DFT results

Calculations on tetragonal (P42/nmc) Hf0.5Zr0.5O2 with Ga on 9.38% of the cation sites and P on 9.38% of the cation sites (stress-free, one quasi-random Hf13Zr13Ga3P3O64 cell) with PBEsol (remark: not checked against measurements; the tetragonal cell is distorted, and is tetragonal only on average) yield a smallest pseudocubic lattice constant of 5.041 Å, a second-longest pseudocubic lattice parameter of 5.047 Å and a longest pseudocubic lattice constant of 5.171 Å.